Computed values

## BiTi4N2S (space group P-6m2), neutral Ti_Bi, cell size N_atoms = 32
GGA-PBEsol results
N(E) within ~0.4 eV of EF: 0.569 states/eV per atom

## Hf2ZnIn, (110) film, about 8 Å thick
v2-sregTM results
N(E) within ~0.2 eV of EF: 0.937 states/eV per atom

## (100)-oriented intermetallic TaWAu surface (space group P4/nmm), 6.6 Å thick
GGA-PBEsol results
surface energy: 2.74 J/m²

## Y3AlO6 (yttrium aluminum oxide) (space group R-3), neutral Li_i, cell size N_atoms = 40
r2SCAN+D3(BJ) results
remark: doubtful
total spin moment per cell: 0.407 μ_B
maximum local spin moment: 0.011 μ_B

## Hf2ZrTaSi2 (hafnium zirconium tantalum silicide) (space group Fmm2), (110) slab, 6.7 Å thick
r²SCAN results
N(E) within ~0.2 eV of EF: 0.810 states/eV per atom

## Zr4ZnGaC2 (space group P-6m2), (11-20) surface, 8.2 Å film
r²SCAN results
WF: 2.94 eV

## intermetallic Mn2Fe3Ni2 (space group C2/m)
r²SCAN results
remark: not the ground state
N(E) within ~0.2 eV of EF: 0.820 states/eV per atom
spin polarisation near the Fermi level: -29.02 %
maximum local spin moment: 3.068 μ_B

## YBi2Cu3O6 (yttrium bismuth copper oxide) (space group C2/m)
SevenNet-0+D3(BJ) (machine-learned potential) results
remark: doubtful: the cell and its end members may not have kept one structure
energy of mixing ΔE_mix (reference states: YCuO2 and BiCuO2, both in space group R-3m): 1.369 meV/atom

## intermetallic BaIn4Ga3 (space group P4/mmm), Sr_Ba, site fraction 1/4
r2SCAN+SOC results
N(E) within ~0.4 eV of EF: 0.309 states/eV per atom

## (010)-oriented ordered In0.8Ga0.2As0.6Sb0.4 surface (space group Cm), 4.4 Å thick
N12-SX results
conduction band minimum below the vacuum level: 3.22 eV

## mitrofanovite Pt3Te4, Al_Pt (next to 3 Pt and 3 Te), site fraction 1/12
HSE results
N(E) within ~0.4 eV of EF: 0.287 states/eV per atom

## Fr2TaOCl5 (space group I4mm), (100) surface, 14.2 Å film
r2SCAN+D3(BJ)-ATM results
conduction band minimum below the vacuum level: 3.83 eV

## ordered Sr0.5Ca0.5B2C2 (space group I422)
RPA@r2SCAN results
energy of mixing ΔE_mix (reference states: SrB2C2 and CaB2C2, both in space group I4/mcm): 9.888 meV/atom

## (010)-oriented In2Cs2As2O surface (space group C2/m), 4.3 Å thick
AM05 results
conduction band minimum below the vacuum level: 1.16 eV

## intermetallic La2Y3 (space group R-3m)
vdW-DF-cx results
remark: doubtful: it includes the strain energy of another functional's geometry
formation energy from the elements: 0.03 eV atom⁻¹

## intermetallic SrPd5Bi2 (space group Immm)
r²SCAN results
lattice constant a: 4.239 Å
b-axis length: 7.031 Å
c-axis lattice parameter: 11.49 Å
crystallographic density Dx: 10.06 g/cm³
average nearest-neighbor distance: 2.777 Å
minimum atomic pair distance r_min: 2.695 Å